{"compound": "clean Ru(0001)", "system": "1-octanethiol adsorbed, cell footprint 1.57 nm²", "method": "r2SCAN+rVV10", "remark": "crowded by its periodic images", "molecular ΔE_ads (negative for binding) [eV]": -2.66}
{"compound": "SiOCH, modeled as methylated amorphous SiO2 with 2.8 Si-CH3 and 1.4 OH per nm²", "system": "aniline adsorbed, cell footprint 1.45 nm²", "method": "HSE06-D3(BJ)//r2SCAN+rVV10", "remark": "not checked against measurements; one patch of a glass that a learned potential made; the slab may have a lower form", "molecular ΔE_ads (negative for binding) [eV]": -1.05}
{"compound": "clean W(110)", "system": "dichlorobis(cyclopentadienyl)hafnium adsorbed, cell footprint 1.13 nm²", "method": "r2SCAN+rVV10", "remark": "the adsorbed molecule has a nearly broken bond", "molecular ΔE_ads (negative for binding) [eV]": -2.34}
{"compound": "OH-terminated amorphous Al2O3 (7.2 OH nm⁻²)", "system": "trimethylaluminium adsorbed on a full inhibitor layer of acetic acid (bound by AcOH + OH* → C2H3O2* + H2O; 5.4 per nm²), cell footprint 1.11 nm²", "method": "ωB97M-V//r2SCAN+rVV10", "remark": "not checked against measurements; one patch of a glass that a learned potential made; the reference layer relaxed to a lower form; the slab has a lower form", "molecular ΔE_ads (negative for binding) [eV]": -1.35}
{"compound": "OH-terminated amorphous HfO2 (6.7 OH nm⁻²)", "system": "bis(ethylcyclopentadienyl)ruthenium adsorbed on a full inhibitor layer of (dimethylamino)trimethylsilane (bound by SiMe3(NMe2) + H* → SiC3H9* + C2H7N; 2.5 per nm²), less one molecule per cell,, cell footprint 1.19 nm²", "method": "HSE06-D3(BJ)//r2SCAN+rVV10", "remark": "not checked against measurements; one patch of a glass that a learned potential made", "molecular ΔE_ads (negative for binding) [eV]": -1.25}
{"compound": "bare TiN(100) surface", "system": "hydridodimethylaluminium adsorbed, cell footprint 1.16 nm²", "method": "RPBE//r2SCAN+rVV10", "remark": "not checked against measurements", "molecular ΔE_ads (negative for binding) [eV]": -1.17}
{"compound": "amorphous Si3N4 film surface with NH2 and NH site densities of 4.3 and 4.3 nm⁻², respectively", "system": "bis(cyclopentadienyl)ruthenium adsorbed on a full inhibitor layer of acetic acid (bound by AcOH + NH2* → C2H3O2* + NH3; 4.3 per nm²), cell footprint 1.16 nm²", "method": "ωB97M-V//r2SCAN+rVV10", "remark": "not checked against measurements; one patch of a glass that a learned potential made; the slab has a lower form", "molecular ΔE_ads (negative for binding) [eV]": -0.87}